Pb3B2O6 (C2/m)
functional: r2SCAN+rVV10
mass density: 7.55 g/cm^3
cohesive energy: 5.46 eV atom⁻¹

NbZr3C4 (R-3m)
functional: r2SCAN meta-GGA
mass density: 6.85 g/cm^3
energy relative to competing phases: 7 meV per atom
cohesive energy: 7.67 eV atom⁻¹
total density of states (TDOS) at EF: 0.25 per eV per atom

InGa3Se4 (Pm)
functional: r2SCAN meta-GGA
mass density: 4.94 g/cm^3
energy relative to competing phases: 18 meV per atom
cohesive energy: 3.30 eV atom⁻¹

Ag2GeSe2S (Cmc21)
functional: r2SCAN meta-GGA
mass density: 5.42 g/cm^3
energy relative to competing phases: 23 meV per atom
cohesive energy: 3.19 eV atom⁻¹

Ni2Ta9S6 (P-62m)
functional: r2SCAN meta-GGA
mass density: 10.66 g/cm^3
energy relative to competing phases: -23 meV per atom
cohesive energy: 6.65 eV atom⁻¹
total density of states (TDOS) at EF: 0.33 per eV per atom

HfGeO4 (I41/a)
functional: r2SCAN+rVV10
mass density: 8.51 g/cm^3
energy relative to competing phases: -17 meV per atom
cohesive energy: 6.59 eV atom⁻¹

orthorhombic NiMo2B2
functional: r2SCAN meta-GGA
mass density: 8.85 g/cm^3
energy relative to competing phases: -24 meV per atom
cohesive energy: 6.14 eV atom⁻¹
total density of states (TDOS) at EF: 0.35 per eV per atom
experimental value: density 8.4 g/cm³

Pt2Ac5O12 (C2/m)
functional: r2SCAN meta-GGA
mass density: 8.93 g/cm^3
energy relative to competing phases: -10 meV per atom
cohesive energy: 5.98 eV atom⁻¹
total density of states (TDOS) at EF: 0.31 per eV per atom

Be32Se31Cl (P-43m)
functional: r2SCAN meta-GGA
mass density: 4.18 g/cm^3
energy relative to competing phases: 42 meV per atom
cohesive energy: 4.05 eV atom⁻¹
total density of states (TDOS) at EF: 0.07 per eV per atom

Ti2MgCaO6 (R3)
functional: r2SCAN+U
mass density: 3.90 g/cm^3
energy relative to competing phases: 49 meV per atom

Rh3Ca2Sb (R-3m)
functional: r2SCAN meta-GGA
mass density: 7.43 g/cm^3
energy relative to competing phases: -5 meV per atom
cohesive energy: 4.53 eV atom⁻¹
total density of states (TDOS) at EF: 0.52 per eV per atom

Pb2Lu (P6/mmm)
functional: r2SCAN meta-GGA
mass density: 11.31 g/cm^3
energy relative to competing phases: 230 meV per atom
cohesive energy: 3.44 eV atom⁻¹
total density of states (TDOS) at EF: 0.62 per eV per atom

CsSbCl4 (C2/m)
functional: vdW-DF3-opt2
mass density: 3.65 g/cm^3
energy relative to competing phases: 9 meV per atom

Mg3As2 (Ia-3), spin polarisation off
functional: r2SCAN meta-GGA
mass density: 3.13 g/cm^3
cohesive energy: 2.97 eV atom⁻¹
experimental value: Mg3As2 (Mn2O3 type, Ia-3): density 3.148 g/cm³

MnLa3N5 (I4/mcm)
functional: r2SCAN+rVV10
mass density: 6.88 g/cm^3
energy relative to competing phases: -9 meV per atom
cohesive energy: 5.77 eV atom⁻¹
total density of states (TDOS) at EF: 0.35 per eV per atom

Y5GaSe4 (I4/m)
functional: r2SCAN meta-GGA
mass density: 5.64 g/cm^3
energy relative to competing phases: -8 meV per atom
cohesive energy: 5.19 eV atom⁻¹
total density of states (TDOS) at EF: 0.30 per eV per atom

Mo2Zn3O9 (P21/m)
functional: r2SCAN meta-GGA
mass density: 4.31 g/cm^3
energy relative to competing phases: 10 meV per atom
cohesive energy: 4.85 eV atom⁻¹

Cu3CrSi8P12 (P1)
functional: r2SCAN meta-GGA
mass density: 3.20 g/cm^3
energy relative to competing phases: 43 meV per atom
cohesive energy: 4.12 eV atom⁻¹

CoCu2F9 (P-3m1)
functional: r2SCAN meta-GGA
mass density: 3.76 g/cm^3
energy relative to competing phases: 32 meV per atom
cohesive energy: 3.50 eV atom⁻¹

CsAuSe2 (P4/mbm)
functional: r2SCAN meta-GGA
mass density: 6.15 g/cm^3
energy relative to competing phases: -26 meV per atom
cohesive energy: 3.02 eV atom⁻¹

Sm3SbO7 (Cmcm)
functional: r2SCAN meta-GGA
mass density: 7.34 g/cm^3
energy relative to competing phases: -66 meV per atom

Zn2AuGd (Fm-3m)
functional: r2SCAN meta-GGA
mass density: 11.09 g/cm^3
energy relative to competing phases: 116 meV per atom
cohesive energy: 3.05 eV atom⁻¹
total density of states (TDOS) at EF: 0.26 per eV per atom

Cu2CdO4 (I41/a)
functional: r2SCAN+U
mass density: 6.75 g/cm^3
energy relative to competing phases: -3 meV per atom

In4Sc2O9 (P-3c1)
functional: DFT (PBEsol)
mass density: 6.21 g/cm^3
energy relative to competing phases: 48 meV per atom